First-principles data

SiO2(101) surface (α-cristobalite) bearing 4.9 OH/nm² as single silanols, reaction O-Ru(EtCp)* + H2 → O-RuH* + EtCpH (co-reactant's ligand exchange; following O-H* + Ru(EtCp)(dmpd) → O-Ru(EtCp)* + Hdmpd; the grafted Ru is bonded to one O and one OH of the surface; dmpd = 2,4-dimethylpentadienyl), lateral cell area of 1.63 nm² / r2SCAN+rVV10 (remark: this method missed its lab check on barriers; a higher saddle may lie on the way; a lower path may exist; a spin crossing wasn't calculated; the products lie above the transition state; the reference surface relaxed to a lower form; the saddle covers only part of the step) / transition-state energy relative to the adsorbed state 0.31 eV / relative energy of the transition state (zero = separated reactants) -0.14 eV / overall reaction barrier, maximum energy rise from any state to a subsequent state, including product desorption 3.53 eV
otherwise clean Si(001)-2×1, reaction SiH3* → SiH2* + H* (decomposition of an adsorbed fragment; the group's H moves to a surface Si atom that is three or more bonds from its site, and its Si atom bonds to a surface Si atom that is two bonds from its site) at the two atoms of one dimer (Si-SiH3 and Si-H), 2.36 nm² cell / RPBE//r2SCAN+rVV10 (remark: r2SCAN+rVV10 missed its lab check on barriers; a bare dimer is flat rather than buckled in some state; a spin crossing wasn't calculated) / activation barrier 1.21 eV / barrier for the reverse reaction 1.48 eV
(100)-(2×1) Si0.5Ge0.5 with one H on each dimer atom, etch step (*Ge)2(*SiH)GeH + HF(g) → (*Ge)2(*SiH)GeF + H2(g) (HF replacing H), A = 1.22 nm² per surface cell / rev-vdW-DF2//r2SCAN+rVV10 (remark: r2SCAN+rVV10 missed its lab check on barriers; a lower path may exist; one random arrangement of the alloy) / ΔE‡ relative to the adsorbed state 1.33 eV / apparent activation barrier relative to the separated reactants 1.13 eV / E_TS − E_products(ads) 1.59 eV / overall activation energy with desorption included, taken as the largest climb from any state to a later one 1.33 eV
β-Si3N4(0001) surface with 6.0 NH2/nm² and 6.0 NH/nm², reaction N-HfCl3* + NH3 + NH3 → N-HfCl2(NH2)* + NH3·HCl (co-reactant's ligand exchange; following N-H* + HfCl4 → N-HfCl3* + HCl; the grafted Hf is bonded to one N and three NH2 of the surface), lateral cell area of 1.50 nm² / rev-vdW-DF2//r2SCAN+rVV10 (remark: r2SCAN+rVV10 missed its lab check on barriers) / transition-state energy relative to the adsorbed state 0.60 eV / relative energy of the transition state (zero = separated reactants) -0.30 eV / reverse barrier from an intermediate 0.44 eV
otherwise clean Ge(001)-2x1 strained in plane by −3.0%, reaction SiH2* → SiH* + H* (decomposition of an adsorbed fragment; the group's H moves to a surface Ge atom that is two bonds from its site) bridging the two atoms of one dimer (Ge and Ge), lateral cell area of 2.41 nm² / RPBE//r2SCAN+rVV10 (remark: r2SCAN+rVV10 missed its lab check on barriers; the surface rearranged as it relaxed) / activation barrier 1.42 eV / barrier for the reverse reaction 0.86 eV
clean Ge0.875Sn0.125(001)-2×1, strained to the lattice of Ge (−1.9%), reaction GeH4(g) → GeH3* + H* (dissociative adsorption) at the two atoms of one dimer (bare Ge and bare Ge), 2.56 nm² cell / RPBE//r2SCAN+rVV10 (remark: r2SCAN+rVV10 missed its lab check on barriers; one random arrangement of the alloy) / transition-state energy relative to the adsorbed state 0.63 eV / relative energy of the transition state (zero = separated reactants) 0.78 eV / barrier for the reverse reaction 1.70 eV / overall kinetic barrier (largest cumulative energy climb between any state and a later one) 0.78 eV
Re(0001) whose terrace holds 8.6 F atoms per nm², etch step *ReF5 + *F → ReF6(g) (the Re is an adatom, and takes F from the terrace), A = 1.05 nm² per surface cell / r2SCAN+rVV10 (remark: not checked against measurements) / activation barrier 1.50 eV / E_TS − E_products(ads) 0.04 eV